Relaxed structures from a DFT study of H on N's site at the threading edge (a-type) dislocation in AlN (P63mc)

They can include metastable forms and reference structures, such as a clean host or a free molecule. Learned potentials proposed many of the starting structures, and made any amorphous part.

The defect in the perfect supercell (Al336HN335, charge +1, net moment 1 μB), relaxed in r2SCAN:
672
Lattice="17.088 -18.8346 0 20.1949 18.8346 0 0 0 9.9566" pbc="T T T"
Al 18.642 -14.32 0.005
Al 17.062 -16.923 0.085
Al 3.135 1.912 0.085
N 1.554 -0.872 1.834
N 17.072 -17.019 1.95
N 15.535 -14.339 1.897
N 18.642 -14.34 1.904
N 21.749 -14.339 1.898
N 10.876 -11.658 1.885
N 13.98 -11.653 1.89
N 17.087 -11.651 1.894
N 20.197 -11.651 1.894
N 23.304 -11.653 1.89
N 9.321 -8.968 1.882
N 12.427 -8.965 1.885
N 15.534 -8.963 1.888
N 18.642 -8.963 1.889
N 21.75 -8.963 1.888
N 24.858 -8.964 1.885
N 7.767 -6.278 1.88
N 10.873 -6.275 1.883
N 13.98 -6.274 1.884
N 17.088 -6.274 1.885
N 20.196 -6.274 1.885
N 23.304 -6.274 1.884
N 26.411 -6.275 1.883
N 29.518 -6.277 1.881
N 6.212 -3.586 1.878
N 9.318 -3.585 1.882
N 12.425 -3.585 1.883
N 15.533 -3.584 1.883
N 18.642 -3.584 1.883
N 21.75 -3.585 1.883
N 24.858 -3.585 1.882
N 27.966 -3.586 1.882
N 31.073 -3.586 1.881
N 4.661 -0.891 1.881
N 7.763 -0.894 1.886
N 10.87 -0.895 1.884
N 13.979 -0.895 1.883
N 17.087 -0.895 1.882
N 20.196 -0.896 1.882
N 23.305 -0.896 1.882
N 26.413 -0.896 1.882
N 29.521 -0.896 1.883
N 32.628 -0.895 1.885
N 35.731 -0.891 1.881
N 3.125 1.816 1.95
N 6.21 1.797 1.89
N 9.315 1.795 1.886
N 12.424 1.795 1.883
N 15.532 1.794 1.882
N 18.641 1.794 1.881
N 21.75 1.793 1.881
N 24.859 1.793 1.881
N 27.968 1.793 1.883
N 31.076 1.794 1.886
N 34.182 1.796 1.89
N 7.764 4.487 1.891
N 10.871 4.485 1.885
N 13.979 4.484 1.882
N 17.087 4.483 1.88
N 20.196 4.482 1.88
N 23.304 4.482 1.88
N 26.413 4.483 1.882
N 29.52 4.484 1.885
N 32.627 4.486 1.89
N 9.321 7.177 1.886
N 12.427 7.175 1.883
N 15.534 7.173 1.88
N 18.642 7.172 1.879
N 21.75 7.171 1.879
N 24.858 7.172 1.88
N 27.965 7.173 1.882
N 10.875 9.867 1.883
N 13.982 9.865 1.881
N 17.088 9.863 1.879
N 20.196 9.861 1.877
N 23.303 9.861 1.877
N 26.41 9.863 1.879
N 15.536 12.556 1.879
N 18.643 12.552 1.876
N 21.749 12.551 1.874
N 24.856 12.553 1.877
N 17.092 15.248 1.878
N 20.197 15.245 1.869
N 23.301 15.245 1.869
Al 13.979 -15.241 2.485
Al 17.084 -15.209 2.514
Al 20.2 -15.208 2.514
Al 12.427 -12.551 2.478
Al 15.531 -12.539 2.485
Al 18.642 -12.534 2.486
Al 21.754 -12.538 2.485
Al 10.875 -9.863 2.474
Al 13.98 -9.856 2.477
Al 17.088 -9.852 2.48
Al 20.197 -9.852 2.48
Al 23.305 -9.855 2.478
Al 26.411 -9.862 2.474
Al 9.322 -7.175 2.471
Al 12.427 -7.17 2.473
Al 15.534 -7.167 2.475
Al 18.642 -7.166 2.476
Al 21.75 -7.167 2.475
Al 24.858 -7.169 2.474
Al 27.963 -7.173 2.472
Al 4.666 -4.494 2.466
Al 7.77 -4.487 2.47
Al 10.875 -4.482 2.472
Al 13.981 -4.48 2.473
Al 17.088 -4.478 2.473
Al 20.196 -4.478 2.473
Al 23.304 -4.48 2.472
Al 26.41 -4.482 2.472
Al 29.516 -4.484 2.471
Al 3.123 -1.802 2.454
Al 6.22 -1.798 2.473
Al 9.322 -1.793 2.473
Al 12.428 -1.791 2.472
Al 15.534 -1.79 2.472
Al 18.642 -1.79 2.471
Al 21.75 -1.791 2.471
Al 24.857 -1.791 2.471
Al 27.964 -1.793 2.472
Al 31.069 -1.795 2.473
Al 34.171 -1.799 2.472
Al 1.554 0.916 2.474
Al 4.681 0.893 2.497
Al 7.771 0.899 2.478
Al 10.874 0.899 2.474
Al 13.98 0.899 2.472
Al 17.088 0.898 2.471
Al 20.196 0.898 2.47
Al 23.304 0.897 2.47
Al 26.411 0.897 2.471
Al 29.517 0.897 2.473
Al 32.621 0.897 2.478
Al 35.71 0.892 2.497
Al 6.217 3.594 2.485
Al 9.322 3.59 2.477
Al 12.428 3.588 2.473
Al 15.534 3.587 2.471
Al 18.642 3.586 2.47
Al 21.749 3.586 2.47
Al 24.857 3.586 2.47
Al 27.964 3.587 2.472
Al 31.07 3.589 2.477
Al 7.77 6.285 2.478
Al 10.875 6.28 2.474
Al 13.981 6.277 2.471
Al 17.088 6.275 2.469
Al 20.195 6.274 2.468
Al 23.303 6.274 2.469
Al 26.411 6.275 2.47
Al 29.517 6.278 2.474
Al 12.428 8.969 2.471
Al 15.534 8.966 2.469
Al 18.641 8.963 2.468
Al 21.749 8.962 2.467
Al 24.857 8.963 2.468
Al 27.964 8.966 2.471
Al 13.981 11.658 2.47
Al 17.086 11.653 2.467
Al 20.194 11.65 2.465
Al 23.304 11.65 2.466
Al 26.412 11.654 2.468
Al 15.533 14.346 2.469
Al 18.637 14.34 2.466
Al 21.749 14.338 2.462
Al 20.181 17.032 2.454
N 3.115 -1.806 4.344
N 20.188 17.029 4.344
N 13.986 -15.248 4.385
N 17.09 -15.237 4.403
N 20.194 -15.237 4.403
N 12.431 -12.556 4.378
N 15.536 -12.551 4.384
N 21.749 -12.551 4.384
N 18.642 -12.549 4.386
N 10.876 -9.865 4.373
N 13.982 -9.861 4.377
N 17.089 -9.859 4.379
N 20.196 -9.859 4.379
N 23.303 -9.861 4.377
N 26.409 -9.864 4.374
N 9.322 -7.175 4.371
N 12.428 -7.172 4.373
N 15.535 -7.17 4.375
N 18.642 -7.169 4.375
N 21.749 -7.17 4.375
N 24.857 -7.171 4.373
N 27.963 -7.174 4.371
N 4.664 -4.491 4.364
N 7.767 -4.485 4.37
N 10.873 -4.482 4.372
N 13.98 -4.481 4.373
N 17.088 -4.48 4.373
N 20.196 -4.48 4.373
N 23.304 -4.481 4.372
N 26.411 -4.482 4.372
N 29.518 -4.484 4.371
N 6.212 -1.795 4.372
N 9.318 -1.792 4.373
N 12.425 -1.791 4.372
N 15.533 -1.791 4.372
N 18.641 -1.791 4.371
N 21.75 -1.791 4.371
N 24.858 -1.792 4.371
N 27.966 -1.792 4.372
N 31.074 -1.793 4.372
N 34.18 -1.796 4.372
N 1.554 0.885 4.391
N 4.663 0.894 4.39
N 7.762 0.899 4.379
N 10.87 0.899 4.374
N 13.978 0.899 4.372
N 17.087 0.898 4.371
N 20.196 0.898 4.37
N 23.305 0.898 4.37
N 26.413 0.898 4.371
N 29.522 0.897 4.373
N 32.63 0.898 4.379
N 35.728 0.893 4.39
N 6.21 3.587 4.385
N 9.317 3.588 4.377
N 12.425 3.588 4.373
N 15.533 3.588 4.37
N 18.641 3.587 4.369
N 21.75 3.587 4.369
N 24.859 3.587 4.37
N 27.967 3.587 4.372
N 31.075 3.587 4.377
N 7.766 6.28 4.378
N 10.872 6.279 4.374
N 13.979 6.277 4.371
N 17.087 6.277 4.369
N 20.195 6.276 4.368
N 23.304 6.276 4.369
N 26.412 6.276 4.37
N 29.52 6.277 4.373
N 12.427 8.969 4.371
N 15.533 8.967 4.369
N 18.641 8.966 4.367
N 21.75 8.965 4.367
N 24.858 8.966 4.368
N 27.965 8.967 4.37
N 13.981 11.659 4.369
N 17.087 11.655 4.367
N 20.195 11.654 4.365
N 23.304 11.654 4.365
N 26.412 11.656 4.367
N 15.536 14.349 4.369
N 18.639 14.343 4.363
N 21.749 14.343 4.36
Al 1.554 -0.941 4.907
Al 20.192 15.228 4.946
Al 23.306 15.228 4.946
Al 17.077 -17.033 4.952
Al 15.527 -14.337 4.979
Al 18.642 -14.331 4.987
Al 21.758 -14.337 4.98
Al 10.874 -11.657 4.964
Al 13.978 -11.651 4.968
Al 23.307 -11.65 4.969
Al 17.087 -11.647 4.973
Al 20.198 -11.646 4.973
Al 9.322 -8.969 4.961
Al 12.427 -8.964 4.964
Al 15.534 -8.96 4.966
Al 18.642 -8.959 4.967
Al 21.751 -8.96 4.966
Al 24.858 -8.963 4.964
Al 7.769 -6.281 4.959
Al 10.875 -6.276 4.961
Al 13.981 -6.273 4.963
Al 17.088 -6.271 4.964
Al 20.196 -6.271 4.964
Al 23.304 -6.272 4.963
Al 26.411 -6.275 4.961
Al 29.516 -6.278 4.96
Al 6.217 -3.594 4.958
Al 9.322 -3.587 4.961
Al 12.428 -3.585 4.962
Al 15.535 -3.583 4.962
Al 18.642 -3.583 4.962
Al 21.75 -3.583 4.961
Al 24.857 -3.584 4.961
Al 27.963 -3.586 4.961
Al 31.069 -3.589 4.96
Al 4.665 -0.904 4.961
Al 7.769 -0.897 4.964
Al 10.875 -0.895 4.962
Al 13.981 -0.895 4.961
Al 17.088 -0.895 4.96
Al 20.196 -0.895 4.96
Al 23.304 -0.895 4.96
Al 26.411 -0.896 4.961
Al 29.517 -0.897 4.962
Al 32.622 -0.898 4.963
Al 35.727 -0.905 4.961
Al 3.119 1.801 4.952
Al 6.219 1.797 4.978
Al 9.322 1.796 4.966
Al 12.427 1.795 4.962
Al 15.534 1.794 4.96
Al 18.642 1.794 4.959
Al 21.75 1.793 4.959
Al 24.857 1.793 4.96
Al 27.964 1.794 4.962
Al 31.07 1.794 4.966
Al 34.172 1.796 4.978
Al 7.77 4.489 4.969
Al 10.875 4.486 4.964
Al 13.981 4.484 4.961
Al 17.088 4.482 4.959
Al 20.195 4.482 4.958
Al 23.303 4.482 4.959
Al 26.411 4.482 4.96
Al 29.517 4.484 4.963
Al 32.621 4.488 4.968
Al 9.323 7.179 4.965
Al 12.428 7.175 4.961
Al 15.534 7.172 4.959
Al 18.641 7.17 4.957
Al 21.749 7.169 4.957
Al 24.857 7.17 4.958
Al 27.964 7.173 4.96
Al 10.875 9.868 4.961
Al 13.981 9.864 4.959
Al 17.087 9.859 4.957
Al 20.195 9.857 4.956
Al 23.303 9.857 4.956
Al 26.411 9.86 4.958
Al 18.639 12.545 4.954
Al 21.749 12.542 4.952
Al 24.859 12.545 4.955
Al 15.534 12.552 4.958
Al 17.086 15.24 4.957
N 1.554 -0.974 6.791
N 20.192 15.226 6.846
N 23.307 15.226 6.847
N 17.106 -17.049 6.878
N 15.539 -14.349 6.876
N 18.642 -14.343 6.882
N 21.745 -14.349 6.876
N 10.877 -11.659 6.864
N 13.982 -11.656 6.868
N 17.089 -11.654 6.872
N 20.195 -11.654 6.872
N 23.302 -11.656 6.868
N 9.322 -8.969 6.861
N 12.428 -8.966 6.863
N 15.534 -8.964 6.866
N 18.642 -8.963 6.867
N 21.75 -8.964 6.866
N 24.857 -8.965 6.864
N 7.767 -6.279 6.859
N 10.873 -6.276 6.861
N 13.98 -6.274 6.862
N 17.088 -6.274 6.863
N 20.196 -6.274 6.863
N 23.304 -6.275 6.862
N 26.411 -6.276 6.861
N 29.518 -6.277 6.86
N 6.213 -3.588 6.858
N 9.319 -3.586 6.861
N 12.426 -3.585 6.861
N 15.533 -3.585 6.861
N 18.642 -3.585 6.861
N 21.75 -3.585 6.861
N 24.858 -3.585 6.861
N 27.966 -3.586 6.86
N 31.073 -3.587 6.86
N 4.652 -0.898 6.864
N 7.761 -0.895 6.864
N 10.87 -0.895 6.862
N 13.978 -0.895 6.861
N 17.087 -0.895 6.86
N 20.196 -0.896 6.86
N 23.305 -0.896 6.86
N 26.413 -0.896 6.86
N 29.522 -0.896 6.862
N 32.63 -0.896 6.863
N 35.739 -0.899 6.864
N 3.091 1.786 6.879
N 6.197 1.792 6.881
N 9.312 1.794 6.867
N 12.423 1.794 6.862
N 15.532 1.794 6.86
N 18.641 1.793 6.859
N 21.75 1.793 6.859
N 24.859 1.793 6.86
N 27.969 1.793 6.862
N 31.08 1.793 6.866
N 34.194 1.792 6.881
N 7.762 4.485 6.869
N 10.87 4.485 6.864
N 13.979 4.484 6.86
N 17.087 4.483 6.859
N 20.196 4.482 6.858
N 23.304 4.482 6.858
N 26.413 4.482 6.86
N 29.521 4.483 6.863
N 32.629 4.484 6.869
N 9.32 7.176 6.864
N 12.426 7.175 6.861
N 15.533 7.173 6.859
N 18.641 7.171 6.857
N 21.75 7.17 6.857
N 24.858 7.171 6.858
N 27.966 7.173 6.86
N 10.875 9.867 6.861
N 13.981 9.865 6.859
N 17.087 9.861 6.857
N 20.195 9.859 6.855
N 23.304 9.859 6.856
N 26.411 9.861 6.857
N 18.64 12.546 6.853
N 21.749 12.544 6.852
N 24.858 12.546 6.854
N 15.536 12.555 6.858
N 17.091 15.246 6.858
Al 1.554 0.815 7.226
Al 9.323 -7.176 7.449
Al 27.963 -7.173 7.45
Al 4.669 -4.502 7.441
Al 7.771 -4.487 7.448
Al 10.875 -4.483 7.45
Al 26.41 -4.482 7.45
Al 29.516 -4.484 7.449
Al 3.119 -1.828 7.424
Al 6.217 -1.798 7.45
Al 18.642 -1.79 7.45
Al 21.75 -1.791 7.45
Al 24.857 -1.792 7.45
Al 27.964 -1.793 7.45
Al 34.175 -1.799 7.449
Al 17.088 0.898 7.449
Al 20.196 0.898 7.449
Al 23.304 0.897 7.449
Al 26.412 0.897 7.45
Al 15.534 3.587 7.449
Al 18.642 3.586 7.448
Al 21.749 3.586 7.448
Al 24.857 3.586 7.449
Al 13.98 6.277 7.449
Al 17.087 6.275 7.448
Al 20.195 6.274 7.447
Al 23.303 6.274 7.447
Al 26.411 6.275 7.449
Al 12.428 8.969 7.45
Al 15.533 8.964 7.447
Al 18.64 8.962 7.446
Al 21.749 8.961 7.445
Al 24.858 8.962 7.446
Al 27.965 8.965 7.449
Al 20.193 11.647 7.443
Al 23.305 11.647 7.443
Al 13.98 11.657 7.448
Al 17.084 11.65 7.445
Al 26.414 11.651 7.446
Al 15.532 14.346 7.447
Al 18.634 14.332 7.441
Al 21.749 14.33 7.435
Al 20.185 17.006 7.424
Al 13.982 -15.242 7.463
Al 17.092 -15.235 7.46
Al 20.192 -15.235 7.46
Al 12.428 -12.553 7.456
Al 15.534 -12.545 7.46
Al 18.642 -12.54 7.466
Al 21.751 -12.544 7.46
Al 10.875 -9.864 7.452
Al 13.981 -9.858 7.455
Al 17.088 -9.854 7.457
Al 20.197 -9.854 7.457
Al 23.305 -9.857 7.455
Al 26.41 -9.862 7.452
Al 12.428 -7.171 7.451
Al 15.534 -7.167 7.453
Al 18.642 -7.166 7.454
Al 21.75 -7.167 7.453
Al 24.857 -7.17 7.452
Al 13.981 -4.48 7.451
Al 17.088 -4.479 7.451
Al 20.196 -4.479 7.451
Al 23.304 -4.48 7.451
Al 9.321 -1.793 7.451
Al 12.427 -1.791 7.451
Al 15.534 -1.79 7.45
Al 31.07 -1.795 7.45
Al 4.65 0.892 7.464
Al 7.764 0.897 7.456
Al 10.872 0.898 7.452
Al 13.98 0.898 7.45
Al 29.519 0.897 7.452
Al 32.627 0.895 7.456
Al 35.741 0.892 7.464
Al 6.215 3.593 7.463
Al 9.321 3.59 7.455
Al 12.427 3.588 7.451
Al 27.965 3.587 7.451
Al 31.071 3.588 7.455
Al 7.769 6.283 7.456
Al 10.875 6.28 7.452
Al 29.517 6.278 7.452
H 1.554 0.411 8.954
N 9.322 -7.174 9.349
N 27.964 -7.173 9.35
N 4.669 -4.497 9.341
N 7.766 -4.483 9.348
N 10.872 -4.481 9.35
N 26.412 -4.481 9.35
N 29.519 -4.483 9.349
N 3.121 -1.823 9.331
N 15.532 -1.79 9.35
N 18.641 -1.79 9.35
N 21.75 -1.791 9.349
N 24.859 -1.791 9.349
N 27.968 -1.792 9.35
N 34.188 -1.787 9.35
N 17.086 0.898 9.349
N 20.196 0.898 9.348
N 23.305 0.898 9.349
N 26.415 0.898 9.35
N 15.532 3.587 9.349
N 18.641 3.587 9.348
N 21.75 3.587 9.348
N 24.859 3.587 9.348
N 13.979 6.277 9.349
N 17.087 6.276 9.347
N 20.195 6.276 9.346
N 23.304 6.276 9.347
N 26.412 6.276 9.348
N 12.427 8.969 9.35
N 15.533 8.966 9.347
N 18.641 8.965 9.345
N 21.75 8.965 9.345
N 24.858 8.965 9.346
N 27.966 8.966 9.349
N 13.982 11.659 9.348
N 17.085 11.654 9.345
N 20.194 11.653 9.343
N 23.305 11.653 9.343
N 26.413 11.654 9.346
N 18.635 14.338 9.341
N 21.749 14.34 9.338
N 15.537 14.351 9.347
N 20.182 17.011 9.331
N 13.99 -15.244 9.363
N 17.081 -15.202 9.359
N 20.203 -15.202 9.359
N 12.431 -12.555 9.356
N 15.533 -12.539 9.359
N 18.642 -12.54 9.365
N 21.752 -12.538 9.359
N 10.876 -9.865 9.352
N 13.981 -9.858 9.354
N 17.088 -9.855 9.357
N 20.196 -9.855 9.357
N 23.304 -9.857 9.354
N 26.409 -9.864 9.352
N 12.427 -7.171 9.351
N 15.534 -7.168 9.353
N 18.642 -7.168 9.353
N 21.75 -7.168 9.353
N 24.857 -7.17 9.351
N 13.98 -4.48 9.351
N 17.088 -4.479 9.351
N 20.196 -4.479 9.351
N 23.304 -4.48 9.35
N 6.204 -1.786 9.35
N 9.314 -1.79 9.351
N 12.424 -1.791 9.351
N 31.077 -1.792 9.351
N 4.589 0.913 9.373
N 7.746 0.899 9.356
N 10.865 0.899 9.352
N 13.976 0.899 9.35
N 29.527 0.898 9.352
N 32.646 0.898 9.356
N 35.803 0.912 9.373
N 6.207 3.591 9.363
N 9.315 3.588 9.355
N 12.424 3.588 9.351
N 27.968 3.587 9.351
N 31.076 3.587 9.354
N 7.766 6.28 9.357
N 10.872 6.278 9.352
N 29.52 6.277 9.351
Al 10.874 -11.657 9.942
Al 13.975 -11.645 9.947
Al 23.31 -11.644 9.947
Al 9.322 -8.969 9.939
Al 12.426 -8.962 9.942
Al 15.533 -8.958 9.944
Al 18.642 -8.956 9.945
Al 21.752 -8.958 9.944
Al 24.859 -8.961 9.942
Al 7.769 -6.28 9.937
Al 10.874 -6.275 9.939
Al 13.98 -6.272 9.941
Al 17.088 -6.27 9.942
Al 20.196 -6.27 9.942
Al 23.304 -6.272 9.941
Al 26.411 -6.274 9.94
Al 29.516 -6.278 9.938
Al 6.217 -3.59 9.936
Al 9.322 -3.586 9.939
Al 12.427 -3.584 9.94
Al 15.534 -3.583 9.94
Al 18.642 -3.583 9.94
Al 21.75 -3.583 9.94
Al 24.858 -3.584 9.939
Al 27.964 -3.586 9.939
Al 31.069 -3.588 9.938
Al 1.554 -1.06 9.921
Al 4.657 -0.897 9.944
Al 7.766 -0.896 9.943
Al 10.873 -0.895 9.941
Al 13.98 -0.895 9.939
Al 17.088 -0.894 9.939
Al 20.196 -0.895 9.938
Al 23.304 -0.895 9.938
Al 26.411 -0.896 9.939
Al 29.519 -0.897 9.94
Al 32.625 -0.898 9.943
Al 35.734 -0.897 9.943
Al 6.204 1.801 9.95
Al 9.315 1.796 9.943
Al 12.425 1.795 9.94
Al 15.533 1.794 9.938
Al 18.642 1.794 9.938
Al 21.75 1.793 9.937
Al 24.858 1.793 9.938
Al 27.967 1.793 9.94
Al 31.077 1.794 9.943
Al 34.188 1.8 9.95
Al 7.771 4.49 9.948
Al 10.874 4.486 9.942
Al 13.98 4.484 9.939
Al 17.088 4.482 9.937
Al 20.195 4.482 9.936
Al 23.303 4.481 9.937
Al 26.411 4.482 9.938
Al 29.517 4.484 9.941
Al 32.621 4.489 9.948
Al 9.323 7.179 9.943
Al 12.428 7.175 9.939
Al 15.534 7.172 9.937
Al 18.641 7.17 9.936
Al 21.749 7.169 9.935
Al 24.857 7.17 9.936
Al 27.964 7.172 9.939
Al 10.876 9.868 9.94
Al 13.981 9.864 9.937
Al 17.086 9.858 9.935
Al 20.194 9.856 9.934
Al 23.304 9.856 9.934
Al 26.412 9.859 9.936
Al 18.637 12.541 9.933
Al 21.749 12.538 9.931
Al 24.861 12.541 9.934
Al 15.533 12.553 9.936
Al 17.086 15.244 9.935
Al 20.184 15.206 9.929
Al 23.314 15.206 9.929
Al 15.517 -14.315 9.955
Al 21.768 -14.314 9.955
Al 17.086 -11.64 9.95
Al 20.198 -11.64 9.951
